First-principles data

We ran BEEF-vdW on ZrRuRhGa in #216 ([110], [001] shear strain component = +2.25%) and found that its density of states N(E) averaged over approximately EF ± 0.2 eV is 0.108 states/eV per atom, its E_strained − E_unstrained is 2.135 meV/atom and its tangential stress is 1.960 GPa. We ran DFT (LDA) on FeZnAl in Fmm2 and found that its density of states N(E) averaged over approximately EF ± 0.4 eV is 0.803 states/eV per atom, its spin polarization around the Fermi energy is -34.42 % and its highest spin moment of any atom is 0.414 Bohr magnetons. When B5P3AsSb in #160 is calculated with DFT (r2SCAN), the lattice parameter a is 3.349 Å, the c lattice constant is 41.12 Å, the ρ is 4.286 g cm⁻³, the average nearest-neighbour interatomic distance is 1.998 Å, the shortest P–neighbor distance in the first coordination shell is 1.920 Å and the longest center-to-vertex distance in the P coordination polyhedron is 2.036 Å. When Ca2Cl3F in Pmn21 is calculated with DFT (r2SCAN), the mean separation ⟨d⟩ between chlorine and its 3 closest neighbors is 2.848 Å. We ran r²SCAN+D3(BJ) on ScSeCl in Pmmn and found that its minimum optical phonon frequency ω_min at the Γ point (imaginary modes negative) is 87.90 cm-1. We ran hybrid DFT (HSE06) on AgCuTlInS4 in I-4 and found that its volume is 23.5 Å³/atom. When VBiTe in #31 is calculated with SevenNet-0 (machine-learned potential) (remark: not the ground state; without LO-TO splitting), the highest-frequency Γ mode without LO–TO splitting is 216 cm-1. When Cs2RbIrH6 in #225 is calculated with BEEF-vdW, the incompressibility is 21 GPa.